Simulation summary

formula  space group  system  method  remark  result
Zr4Co7Ge6  Im-3m  Sn substituting for Ge, 1 in 12  r2SCAN meta-GGA  -  density of electronic states g(E) within roughly 0.4 eV on either side of the Fermi level 0.539 states/eV per atom
MoPd2  I4/mmm  neutral O interstitial, 27-atom cell  optPBE-vdW  -  density of electronic states g(E) within roughly 0.4 eV on either side of the Fermi level 0.784 states/eV per atom
IrGe2  Fm-3m  Si substituting for Ge, 1 in 16  r2SCAN+SOC  -  density of electronic states g(E) within roughly 0.4 eV on either side of the Fermi level 0.417 states/eV per atom
CdI2-type ZrTe₂  -  substitutional Pd impurity at the Zr site (PdZr), 1 in 9  rVV10  -  density of electronic states g(E) within roughly 0.4 eV on either side of the Fermi level 0.394 states/eV per atom
Cd1 Se1 Sn2 Te2  No. 5  -  DFT (PBEsol)  -  density of electronic states g(E) within roughly 0.4 eV on either side of the Fermi level 0.241 states/eV per atom
Cu6 Ni5 Rh1  No. 10  substitutional Fe impurity at the Ni site (FeNi) (next to 8 Cu and 4 Ni), 1 in 10  rMS-RPBEl  -  density of electronic states g(E) within roughly 0.4 eV on either side of the Fermi level 1.089 states/eV per atom; electron spin polarization in an energy window around E_F -39.33 %; total magnetization of the cell 8.221 μ_B; maximum atom-resolved spin moment 3.130 μ_B
NbPtS3Te  Pm  -  r2SCAN+D3(BJ)  -  density of electronic states g(E) within roughly 0.4 eV on either side of the Fermi level 0.361 states/eV per atom; shear modulus (VRH average) 31.86 GPa; Hill-averaged Young's modulus 79.66 GPa; Poisson's ratio from the Hill-averaged bulk and shear moduli 0.250
Al12 Fe1 Mn1  No. 38  neutral H interstitial defect (Hᵢ), 28-atom cell  BEEF-vdW  -  density of electronic states g(E) within roughly 0.4 eV on either side of the Fermi level 0.312 states/eV per atom
A15 Nb₃Si  -  substitutional Ta impurity at the Nb site (TaNb), 1 in 24  HSE06 hybrid DFT  doubtful: the cell isn't fully relaxed  density of electronic states g(E) within roughly 0.4 eV on either side of the Fermi level 0.855 states/eV per atom
Ag2 Cu1  No. 129  -  SCAN+rVV10  -  density of electronic states g(E) within roughly 0.4 eV on either side of the Fermi level 0.277 states/eV per atom
Fe15 Pd1  No. 221  neutral Fe monovacancy (VFe) (site 1 of 4), 32-atom cell  r2SCAN meta-GGA  -  density of electronic states g(E) within roughly 0.4 eV on either side of the Fermi level 0.639 states/eV per atom; electron spin polarization in an energy window around E_F -61.66 %; total magnetization of the cell 80.06 μ_B; maximum atom-resolved spin moment 3.003 μ_B
Au6 Mg1 Ni1  No. 123  substitutional Cu impurity at the Ni site (CuNi), 1 in 4  r2SCAN meta-GGA  -  density of electronic states g(E) within roughly 0.4 eV on either side of the Fermi level 0.410 states/eV per atom
Ge1 Ir2 Pt6 Si7  No. 6  neutral Si monovacancy (VSi) (site 2 of 7), 32-atom cell  DFT-LDA  -  density of electronic states g(E) within roughly 0.4 eV on either side of the Fermi level 0.260 states/eV per atom
Ca2ScPd3As4  P-4m2  -  BEEF-vdW  -  density of electronic states g(E) within roughly 0.4 eV on either side of the Fermi level 0.370 states/eV per atom
MgY4Te5  I4/m  neutral B interstitial, 30-atom cell  DFT (PBEsol)  -  density of electronic states g(E) within roughly 0.4 eV on either side of the Fermi level 0.437 states/eV per atom
Ag1 In3 Rh2 Y3  No. 189  -  WC  -  density of electronic states g(E) within roughly 0.4 eV on either side of the Fermi level 0.609 states/eV per atom
Cu2 Ni1 Pt1  No. 119  substitutional Co impurity at the Cu site (CoCu) (site 1 of 2), 6.25% Co  r2SCAN meta-GGA  doubtful: the average over energy may be far from the value at the Fermi level itself, and can even change the other way  density of electronic states g(E) within roughly 0.4 eV on either side of the Fermi level 0.784 states/eV per atom
Au1 Ir3 Si4 Y2  No. 21  neutral Si on the Au site (SiAu), 40-atom cell  r2SCAN meta-GGA  -  density of electronic states g(E) within roughly 0.4 eV on either side of the Fermi level 0.473 states/eV per atom
Ga1 Pd1 U1  No. 157  -  HSE06 hybrid DFT  -  density of electronic states g(E) within roughly 0.4 eV on either side of the Fermi level 0.421 states/eV per atom; electron spin polarization in an energy window around E_F 4.37 %; maximum atom-resolved spin moment 2.084 μ_B
SnSi7  P21/m  neutral F interstitial, 32-atom cell  HSE06 hybrid DFT  -  density of electronic states g(E) within roughly 0.4 eV on either side of the Fermi level 0.045 states/eV per atom
cubic Laves phase TiCr₂  -  substitutional Mn impurity at the Ti site (MnTi), 1 in 8  HSE06 hybrid DFT  -  density of electronic states g(E) within roughly 0.4 eV on either side of the Fermi level 0.468 states/eV per atom; electron spin polarization in an energy window around E_F 19.71 %; total magnetization of the cell 3.184 μ_B; maximum atom-resolved spin moment 4.005 μ_B
La1 Ru1 Si2  No. 11  -  r2SCAN+SOC  -  density of electronic states g(E) within roughly 0.4 eV on either side of the Fermi level 0.395 states/eV per atom
Mo3 Ti1 V4  No. 123  neutral Ti on the vanadium site (Ti_{V}), 32-atom cell  HSE06 hybrid DFT  -  density of electronic states g(E) within roughly 0.4 eV on either side of the Fermi level 0.961 states/eV per atom
Si2 Zr1  No. 15  -  r2SCAN+rVV10  -  density of electronic states g(E) within roughly 0.4 eV on either side of the Fermi level 0.246 states/eV per atom
C7 Ta4 V3  No. 166  -  HSE12s  -  density of electronic states g(E) within roughly 0.4 eV on either side of the Fermi level 0.341 states/eV per atom
Cu1 F2 Mn1 O2  No. 65  -  HSE06 hybrid DFT  -  density of electronic states g(E) within roughly 0.4 eV on either side of the Fermi level 0.133 states/eV per atom; electron spin polarization in an energy window around E_F 100 %; maximum atom-resolved spin moment 3.269 μ_B
Bi1 Pd14 Zr1  No. 123  -  r2SCAN meta-GGA  -  density of electronic states g(E) within roughly 0.4 eV on either side of the Fermi level 0.938 states/eV per atom
SnSiGe2  P3m1  Bi substituting for Sn (next to 4 Ge), 25% Bi  DFT (PBEsol)  -  density of electronic states g(E) within roughly 0.4 eV on either side of the Fermi level 0.226 states/eV per atom
Al1 As3 B3 P1  No. 6  neutral As monovacancy (VAs) (site 2 of 3), 32-atom cell  HSE06 hybrid DFT  -  density of electronic states g(E) within roughly 0.4 eV on either side of the Fermi level 0.102 states/eV per atom
BaAg3Sb2  P-1  -  HSEsol  -  density of electronic states g(E) within roughly 0.4 eV on either side of the Fermi level 0.187 states/eV per atom
Mo1 Ru1 V1  No. 129  substitutional Cr impurity at the vanadium site (Cr_{V}), 1 in 8  HSE06 hybrid DFT  -  density of electronic states g(E) within roughly 0.4 eV on either side of the Fermi level 0.510 states/eV per atom
Al1 Nb1  No. 129  -  r2SCAN+SOC  -  density of electronic states g(E) within roughly 0.4 eV on either side of the Fermi level 0.666 states/eV per atom